DFT results

N vacancy with added O near the interface of SiO2 on Si3N4, 1.1 Å from interface 1 on the amorphous SiO2 side
functional: r2SCAN
remark: one site in one model; shallow levels aren't counted
lowest-formation-energy charge state with the Fermi level at the valence band edge of amorphous Si3N4: 1 e
most stable charge state when EF lies at the CBM of a-Si3N4: -1 e